trigonal ZrTiMo₄N₆ in P3̄m1, #164 (biaxially strained by +2.25% in the (0001) plane, cell otherwise fixed) was studied in PET-OMAD-S (machine-learned potential), where its strain energy E_s equals 20.09 meV/atom and its mean in-plane stress (negative in compression) equals 13.50 GPa.
Within PET-OMat-S (machine-learned potential), C15 HfW₂ (+2% [111] uniaxial strain) is found to have a strain energy E_s of 5.589 meV/atom and an axial stress under uniaxial loading (tensile positive) of 4.898 GPa.
monoclinic MgCdZnO₃ in Cm, #8 (biaxially strained by +3% in the (001) plane, cell otherwise fixed) was studied in SevenNet-l3i5 (machine-learned potential), where its strain energy E_s equals 16.82 meV/atom and its mean in-plane stress (negative in compression) equals 6.149 GPa.
rhombohedral K₂CaC₂O₆ in R3̄m, #166 (biaxial ε_∥ = -2%, (101̄0) plane) was studied in LDA, where its strain energy E_s equals 3.908 meV/atom and its mean in-plane stress (negative in compression) equals -2.492 GPa.
Within GGA-PBEsol, orthorhombic ordered Ge₀.₂₅Si₀.₇₅ in Fmm2, #42 (-0.5% [001] uniaxial strain) is found to have a strain energy E_s of 0.136 meV/atom and an axial stress under uniaxial loading (tensile positive) of -0.413 GPa.
Within MACE-MPA-0 (machine-learned potential), hexagonal IrRh₂Co₉ in P6̄2m, #189 (biaxial ε_∥ = +2.25%, (0001) plane) is found to have a strain energy E_s of 16.58 meV/atom and a mean in-plane stress (negative in compression) of 9.271 GPa.
Within LDA, coloradoite (mercury telluride) (+1.6% [110] uniaxial strain) is found to have a strain energy E_s of 0.984 meV/atom and an axial stress under uniaxial loading (tensile positive) of 0.668 GPa.
monoclinic LuYNi₄Si₄ in C2/m, #12 (biaxial ε_∥ = -0.75%, (001) plane) was studied in SevenNet-l3i5 (machine-learned potential), where its strain energy E_s equals 1.303 meV/atom and its mean in-plane stress (negative in compression) equals -1.905 GPa.
KIr4O8 in I4/m (-3% biaxial strain in the (001) plane) was studied in PET-OMAD-S (machine-learned potential), where its strain energy E_s equals 13.75 meV/atom and its mean in-plane stress (negative in compression) equals -6.304 GPa.
GaAlN2 in P3m1 (-2.4% biaxial strain in the (10-10) plane) was studied in PET-MAD-S 1.6 (machine-learned potential), where its strain energy E_s equals 16.05 meV/atom and its mean in-plane stress (negative in compression) equals -10.11 GPa.
Within PBE+D3(BJ), trigonal Ga₄TeSe₂S in P3m1, #156 (biaxially strained by +3% in the (0001) plane, cell otherwise fixed) is found to have a strain energy E_s of 14.11 meV/atom and a mean in-plane stress (negative in compression) of 2.939 GPa.
monoclinic GeSi₁₃ in Cm, #8 (biaxial ε_∥ = -3%, (001) plane) was studied in GGA-PBEsol, where its strain energy E_s equals 22.15 meV/atom and its mean in-plane stress (negative in compression) equals -5.995 GPa.
rhombohedral ordered AlSb₀.₅As₀.₅ in R3m, #160 (biaxial ε_∥ = -2.4%, (0001) plane) was studied in GGA-PBEsol, where its strain energy E_s equals 12.59 meV/atom and its mean in-plane stress (negative in compression) equals -3.350 GPa.
GdRu2Ge2 in I4/mmm (+0.5% biaxial strain in the (001) plane) was studied in SevenNet-0 (machine-learned potential), where its strain energy E_s equals 0.558 meV/atom and its mean in-plane stress (negative in compression) equals 0.972 GPa.
orthorhombic FeCo₇ in Cmm2, #35 (+1% [010] uniaxial strain) was studied in EAM (force field), where its strain energy E_s equals 0.982 meV/atom and its axial stress under uniaxial loading (tensile positive) equals 2.817 GPa.
Cs2SnI6 in Fm-3m (+1% uniaxial strain along [001]) was studied in PBE+D3(BJ), where its strain energy E_s equals 0.045 meV/atom and its axial stress under uniaxial loading (tensile positive) equals 0.055 GPa.
Within CHGNet 0.3.0 (machine-learned potential), hexagonal Nb₂CO in P6̄m2, #187 (+4.5% shear deformation between [112̄0] and [11̄00]) is found to have a strain energy E_s of 3.543 meV/atom and a shear stress τ of 1.973 GPa.
A sheet of GaAsP2 (-0.75% uniaxial strain along a shortest lattice vector) was studied in GGA-PBEsol, where its strain energy E_s equals 0.438 meV/atom and its uniaxial stress (tension positive) equals -0.590 N/m.
Within SevenNet-0 (machine-learned potential), orthorhombic Cd₂ZnSeTe₂ in Imm2, #44 (biaxial ε_∥ = +3%, (100) plane) is found to have a strain energy E_s of 10.44 meV/atom and a mean in-plane stress (negative in compression) of 1.760 GPa.
tetragonal Pb₂TiSnO₆ in I4mm, #107 (biaxially strained by -1.5% in the (001) plane, cell otherwise fixed) was studied in GGA-PBEsol, where its strain energy E_s equals 7.381 meV/atom and its mean in-plane stress (negative in compression) equals -5.998 GPa.
Within LDA, orthorhombic tridymite (silica) in C222₁, #20 (uniaxial [100] strain of +2.4%, laterally clamped) is found to have a strain energy E_s of 1.530 meV/atom and an axial stress under uniaxial loading (tensile positive) of 1.522 GPa.
Within PET-MAD-S 1.6 (machine-learned potential), monoclinic Zr₂NbV₂Re in C2/m, #12 (biaxially strained by +3% in the (010) plane, cell otherwise fixed) is found to have a strain energy E_s of 33.04 meV/atom and a mean in-plane stress (negative in compression) of 9.579 GPa.
Within MEAM (force field), tetragonal FePt₃ in P4/mmm, #123 (biaxial ε_∥ = +2.25%, (001) plane) is found to have a strain energy E_s of 8.840 meV/atom and a mean in-plane stress (negative in compression) of 4.098 GPa.
Within MACE-MPA-0 (machine-learned potential), tetragonal FePt₂Ni in P4/mmm, #123 (biaxially strained by +3% in the (110) plane, cell otherwise fixed) is found to have a strain energy E_s of 34.41 meV/atom and a mean in-plane stress (negative in compression) of 12.62 GPa.
Within r²SCAN, monoclinic SnGe₂Si₃N₈ in Pm, #6 (biaxial ε_∥ = +1.2%, (010) plane) is found to have a strain energy E_s of 4.368 meV/atom and a mean in-plane stress (negative in compression) of 4.873 GPa.
HfVN2 in P4/mmm (-3.6% uniaxial strain along [100]) was studied in GGA-PBE (remark: not the ground state; doubtful), where its strain energy E_s equals 16.52 meV/atom.
SnSi4C2Ge3 in Cm (+2% biaxial strain in the (001) plane, other dimensions held) was studied in MACE-MPA-0 (machine-learned potential), where its strain energy E_s equals 7.923 meV/atom and its mean in-plane stress (negative in compression) equals 3.349 GPa.
Within PET-MAD-S 1.6 (machine-learned potential), monoclinic Ga₄ScAlN₆ in Cm, #8 (-3.6% [001] uniaxial strain) is found to have a strain energy E_s of 10.71 meV/atom and an axial stress under uniaxial loading (tensile positive) of -7.928 GPa.
A 2D sheet of carbon (C) (isotropic in-plane strain of +2.4%) was studied in LCBOP (force field), where its strain energy E_s equals 34.63 meV/atom and its mean in-plane 2D stress (positive = tensile) equals 8.216 N/m.
Within PET-MAD-S 1.6+D3(BJ) (machine-learned potential), cubic hafnium disulfide (HfS₂) in Fd3̄m, #227 (biaxial ε_∥ = +2%, (111) plane) is found to have a strain energy E_s of 6.271 meV/atom and a mean in-plane stress (negative in compression) of 2.140 GPa.
Föppl-structure lithium peroxide (-0.5% [112̄0] uniaxial strain) was studied in PET-MAD-S 1.6 (machine-learned potential), where its strain energy E_s equals 0.109 meV/atom and its axial stress under uniaxial loading (tensile positive) equals -0.892 GPa.
Within PET-OMAD-S (machine-learned potential), trigonal TiTa₇Al₂C₆ in P3m1, #156 (biaxial ε_∥ = -1.5%, (0001) plane) is found to have a strain energy E_s of 7.313 meV/atom and a mean in-plane stress (negative in compression) of -6.412 GPa.